First-principles data

crystal	space group	case	method	result	experimental value
TaOs₃ intermetallic	Pm3̄m	-	r²SCAN	V/N 14.9 Å3/atom	-
Mg₂NiGa intermetallic	Fm3̄m	-	r²SCAN	net magnetic moment μ 0.00 μB/atom	-
LuGaTeO₆	P312	-	HSE	calculated Eg^dir 5.39 eV; theoretical density 7.25 g/cc; decomposition energy (negative if stable) -15 meV/atom	-
cesium technetium bromide (CsTc₂Br₉)	P6̄m2	-	r2SCAN+rVV10	maximum on-site magnetic moment 2.04 Bohr magnetons; μ_0M_s 0.00 T	-
ZnAc₂O₂Br₄	P4̄m2	-	r²SCAN	calculated Eg^dir 3.21 eV	-
wurtzite MnO	-	-	GGA-PBE	maximum on-site magnetic moment 3.67 Bohr magnetons; μ_0M_s 0.00 T; ferromagnetic stabilization energy relative to the lowest competing magnetic order -347 meV per magnetic atom	MnO (rock-salt, Fm-3m): ordered moment = 4.7 μB (for Mn)
ThCo₃Cu₂ intermetallic	P6/mmm	double counting: following, kelvin: 600	PBEsol+DMFT at 600 K	spectral weight on magnetic ions normalised to the total at the poorer edge of the DMFT energy gap, assigned 0 if there is no gap or a broad band sets it 0.0 %	-
VFeCoBe	R-3m	-	r²SCAN	net magnetic moment μ 0.00 μB/atom	-
Tl2Cr9MoS16	P-1	transition: Curie	r2SCAN fit to orders	Weiss temperature θ from a fit to spin-configuration energies -154 K	-
BaNiO3-type BaTiS₃	-	-	r²SCAN	ΔEf -1.94 eV per atom	-
LiH₂F₃	P3₁21	-	GGA-PBE	theoretical density 1.62 g/cc; decomposition energy (negative if stable) 22 meV/atom; atomization energy per atom 3.63 eV per atom	-
Hf₃Al₂ intermetallic	P4₂/mnm	-	r²SCAN	net magnetic moment μ 0.00 μB/atom	-
EuTiO₃(OH)	C2/m	-	GGA-PBEsol	energy to promote an f electron to empty band states (Hubbard-I limit) 8.4 eV	-
thallium aluminum selenide (TlAlSe₂)	I4/mcm	-	HSEsol	calculated Eg 0.85 eV	-
thallium calcium tantalum oxide (Tl₂CaTa₂O₇)	C2/m	-	r2SCAN+rVV10	shear modulus 40 GPa; tensile modulus 104 GPa	-
barium iron nitride (BaFe₂N₃)	Cmc2₁	-	r²SCAN	theoretical density 5.89 g/cc; decomposition energy (negative if stable) 55 meV/atom; atomization energy per atom 4.69 eV per atom; electronic density of states at the Fermi level N(EF) 0.33 per eV per atom	-